[rev-vdW-DF2] reaction Ru(Me-amd)2(CO)2* + O* → Ru(CH3NC(CH3)NCH2)(Me-amd)(CO)2* + OH* on Ru(10-11), Me-amd: N,N'-dimethylacetamidinate (remark: a lower path, on which other bonds change too, may exist): length of the breaking C-H bond in the transition state = 1.35 Å, H···O distance in the TS geometry (bond making) = 1.27 Å, magnitude of the imaginary frequency at the transition state in the rigid-slab approximation = 1429 cm-1, Bader charge on the adsorbate in the transition state (net) = -1.91 e, zero-point vibrational energy correction to the forward reaction barrier = -0.12 eV
[rev-vdW-DF2] cleavage of hydrogen from surface-bound CH₃CH(CH₃)NCHCNCH(CH₃)CH₃, with CH₃CH(CH₃)NCHCNC(CH₃)CH₃ and H both staying adsorbed, on NiSi₂(111) terminated by silicon: length of the breaking C-H bond in the transition state = 1.66 Å, magnitude of the imaginary frequency at the transition state in the rigid-slab approximation = 650 cm-1, Bader charge on the adsorbate in the transition state (net) = -1.92 e, zero-point vibrational energy correction to the forward reaction barrier = -0.18 eV
[rev-vdW-DF2] surface reaction CHCOH_ads → CCOH_ads + H_ads on single-crystal Rh(211): length of the breaking C-H bond in the transition state = 1.57 Å, magnitude of the imaginary frequency at the transition state in the rigid-slab approximation = 758 cm-1, Bader charge on the adsorbate in the transition state (net) = -0.39 e, zero-point vibrational energy correction to the forward reaction barrier = -0.14 eV
[rev-vdW-DF2] surface reaction CH₃C(O)CC(CH₂)O_ads → CH₃C(O)CC(CH)O_ads + H_ads on single-crystal Ir(211): length of the breaking C-H bond in the transition state = 1.43 Å, magnitude of the imaginary frequency at the transition state in the rigid-slab approximation = 700 cm-1, Bader charge on the adsorbate in the transition state (net) = -0.81 e, zero-point vibrational energy correction to the forward reaction barrier = -0.14 eV
[rev-vdW-DF2] *CH₃N(CH₃)CHCH₂ → *CH₃N(CH₃)CCH₂ + *H on the Al/Ni-terminated NiAl(110) facet: length of the breaking C-H bond in the transition state = 1.61 Å, magnitude of the imaginary frequency at the transition state in the rigid-slab approximation = 873 cm-1, Bader charge on the adsorbate in the transition state (net) = -0.61 e, zero-point vibrational energy correction to the forward reaction barrier = -0.18 eV
[rev-vdW-DF2] *CH₃CH₂CH₂ → *CH₃CH₂CH + *H on the Ni/Si-terminated NiSi(111) facet (remark: the barrier may be too low, as DFT didn't follow the whole path): length of the breaking C-H bond in the transition state = 1.88 Å, magnitude of the imaginary frequency at the transition state in the rigid-slab approximation = 591 cm-1, Bader charge on the adsorbate in the transition state (net) = -0.94 e, zero-point vibrational energy correction to the forward reaction barrier = -0.16 eV
[rev-vdW-DF2] reaction Mo(EtCp)* → Mo(cyclo[C(CHCH3)CHCHCHCH])* + H* on Mo(110): length of the breaking C-H bond in the transition state = 1.48 Å, magnitude of the imaginary frequency at the transition state in the rigid-slab approximation = 1021 cm-1, Bader charge on the adsorbate in the transition state (net) = -1.32 e, zero-point vibrational energy correction to the forward reaction barrier = -0.13 eV
[rev-vdW-DF2] reaction Rh(acac)(CO)2* → Rh(CH3C(O)CHC(CH2)O)(CO)2* + H* on Si-terminated MnP-type RhSi(011) (axes b < a < c), acac: acetylacetonate: length of the breaking C-H bond in the transition state = 1.53 Å, magnitude of the imaginary frequency at the transition state in the rigid-slab approximation = 541 cm-1, Bader charge on the adsorbate in the transition state (net) = -1.67 e, zero-point vibrational energy correction to the forward reaction barrier = -0.15 eV
[rev-vdW-DF2] *CH₃N(CH₃)CH₂CHN(CH₂)CH₃ → *CH₃N(CH₃)CH₂CHN(CH)CH₃ + *H on the Al/Co-terminated CoAl(110) facet: length of the breaking C-H bond in the transition state = 1.41 Å, magnitude of the imaginary frequency at the transition state in the rigid-slab approximation = 434 cm-1, Bader charge on the adsorbate in the transition state (net) = -0.61 e, zero-point vibrational energy correction to the forward reaction barrier = -0.14 eV
[rev-vdW-DF2] MoSi₂(10-11) surface reaction CH₂CHCHCH* → CHCHCHCH* + H* (hexagonal crystal structure, Si-terminated slab) (remark: the barrier may be far too high, as the path may not begin at the reactant's lowest pose): length of the breaking C-H bond in the transition state = 1.48 Å, magnitude of the imaginary frequency at the transition state in the rigid-slab approximation = 777 cm-1, Bader charge on the adsorbate in the transition state (net) = -2.66 e, zero-point vibrational energy correction to the forward reaction barrier = -0.15 eV
[rev-vdW-DF2] surface reaction CCHCHCO_ads → CCCHCO_ads + H_ads on single-crystal W(110): length of the breaking C-H bond in the transition state = 1.47 Å, magnitude of the imaginary frequency at the transition state in the rigid-slab approximation = 944 cm-1, Bader charge on the adsorbate in the transition state (net) = -2.15 e, zero-point vibrational energy correction to the forward reaction barrier = -0.17 eV
[rev-vdW-DF2] surface reaction CH₃C(CH₂)OH_ads → CH₃C(CH)OH_ads + H_ads on single-crystal Ni(111): length of the breaking C-H bond in the transition state = 1.71 Å, magnitude of the imaginary frequency at the transition state in the rigid-slab approximation = 806 cm-1, Bader charge on the adsorbate in the transition state (net) = -0.33 e, zero-point vibrational energy correction to the forward reaction barrier = -0.12 eV
[rev-vdW-DF2] reaction Ir(Cp)* → Ir(cyclo[CCHCHCHCH])* + H* on Si-terminated IrSi(011) (axes b < a < c): length of the breaking C-H bond in the transition state = 1.49 Å, magnitude of the imaginary frequency at the transition state in the rigid-slab approximation = 679 cm-1, Bader charge on the adsorbate in the transition state (net) = -0.55 e, zero-point vibrational energy correction to the forward reaction barrier = -0.16 eV